DFT results

At the r2SCAN meta-GGA level, hexagonal V<sub>2</sub>Hf(10-12) surface [P6<sub>3</sub>/mmc] shows a surface energy of 2.14 J/m2. At the r2SCAN+rVV10 level, tetragonal SnLa<sub>2</sub>Sb<sub>2</sub>Te<sub>3</sub>(001) surface [P4/nmm] shows a surface energy of 0.35 J/m2. According to r2SCAN meta-GGA, tetragonal GaBe<sub>2</sub>PN<sub>4</sub>(001) surface [I-42m] has a surface energy of 2.71 J/m2. At the r2SCAN+rVV10 level, rhombohedral Ru<sub>2</sub>TeS<sub>3</sub>(10-14) surface [R3] (remark: may be polar) shows a surface energy of 1.56 J/m2. At the GGA-PBEsol level, the (110) surface of CaNi4Al [Cmmm] (no spin) shows a surface energy of 1.69 J/m2. According to r2SCAN+rVV10, the (001) surface of BaSrSi4 [Pnma] has a surface energy of 0.65 J/m2. At the r2SCAN+rVV10 level, tetragonal AgLi<sub>2</sub>AsS<sub>4</sub>(101) surface [I-4] (remark: may be polar) shows a surface energy of 0.59 J/m2. At the r2SCAN+rVV10 level, the (01-13) surface of NaAgSc2O4 [P-3m1] shows a surface energy of 1.19 J/m2. At the r2SCAN meta-GGA level, tetragonal Ga<sub>2</sub>Pd<sub>2</sub>Ca(103) surface [P4/nmm] shows a surface energy of 1.03 J/m2. At the r2SCAN+rVV10 level, monoclinic B<sub>5</sub>As<sub>3</sub>S<sub>3</sub>(30-1) surface [Cc] (remark: may be polar) shows a surface energy of 1.20 J/m2. According to r2SCAN meta-GGA, monoclinic GaTa<sub>4</sub>SiB<sub>4</sub>(010) surface [P2/c] has a surface energy of 1.44 J/m2. According to r2SCAN meta-GGA, tetragonal TiCu<sub>2</sub>O<sub>3</sub>(110) surface [P4/mmm] has a surface energy of 0.15 J/m2. According to r2SCAN meta-GGA, tetragonal Co<sub>5</sub>Ge(001) surface [P4/mmm] has a surface energy of 1.77 J/m2. According to r2SCAN meta-GGA, the (210) surface of NiPt2 [Pnma] has a surface energy of 1.72 J/m2. According to r2SCAN meta-GGA, the (100) facet of LBO (LiB<sub>3</sub>O<sub>5</sub>) has a surface energy of 0.83 J/m2. According to r2SCAN meta-GGA, tetragonal Au<sub>2</sub>Ta<sub>9</sub>(110) surface [I4/mmm] has a surface energy of 2.43 J/m2. According to r2SCAN meta-GGA, hexagonal PtNi<sub>3</sub>Mg<sub>2</sub>(21-30) surface [P6<sub>3</sub>/mmc] has a surface energy of 1.72 J/m2. At the r2SCAN meta-GGA level, rhombohedral TiGaLaSrO<sub>6</sub>(10-14) surface [R3] shows a surface energy of 1.27 J/m2. At the GGA-PBEsol level, trigonal Sn<sub>4</sub>Ta<sub>3</sub>Hf<sub>6</sub>C<sub>6</sub>(0001) surface [P-3m1] shows a surface energy of 0.58 J/m2. According to r2SCAN+rVV10, the (001) surface of LuGeSe3 [P21/c] has a surface energy of 0.47 J/m2. At the r2SCAN meta-GGA level, tetragonal GaHfRh<sub>2</sub>(213) surface [I4/mmm] shows a surface energy of 2.10 J/m2. According to r2SCAN meta-GGA, orthorhombic Ru<sub>2</sub>ScB<sub>2</sub>(111) surface [Fddd] has a surface energy of 2.02 J/m2. According to r2SCAN+rVV10, trigonal Sn<sub>2</sub>GeO<sub>6</sub>(30-32) surface [P321] has a surface energy of 1.81 J/m2. At the r2SCAN+rVV10 level, monoclinic In<sub>3</sub>AsSe<sub>3</sub>(10-1) surface [Cm] shows a surface energy of 0.60 J/m2. According to r2SCAN meta-GGA, the (1-20) surface of Ca17AuMo5ReO36 [P1] (remark: may be polar) has a surface energy of 0.88 J/m2. At the r2SCAN+rVV10 level, cubic Sc<sub>5</sub>Se<sub>2</sub>S<sub>6</sub>(111) surface [P4<sub>3</sub>32] shows a surface energy of 0.68 J/m2. At the r2SCAN meta-GGA level, rhombohedral Al<sub>2</sub>Mo<sub>3</sub>W<sub>3</sub>(11-23) surface [R32] shows a surface energy of 3.13 J/m2. According to r2SCAN meta-GGA, tetragonal Ru<sub>3</sub>Si(102) surface [P4/mmm] has a surface energy of 2.23 J/m2. According to r2SCAN meta-GGA, the (010) surface of Ni2Al5Ge [P21/m] (no spin) has a surface energy of 1.21 J/m2. According to r2SCAN meta-GGA, trigonal Hf<sub>2</sub>CuBTe<sub>2</sub>(01-11) surface [P3m1] has a surface energy of 0.64 J/m2. According to r2SCAN meta-GGA, ThCr2Si2-type Pd<sub>2</sub>BaAs<sub>2</sub>(105) surface has a surface energy of 0.62 J/m2. At the r2SCAN meta-GGA level, the (1-10) surface of KTl3Cr2V2Cl10F2 [P1] shows a surface energy of 0.10 J/m2.